Computed values

Cr1 N5 Zr4 (space group R-3m)
functional: r2SCAN
total magnetic moment per atom: 0.23 Bohr magnetons per atom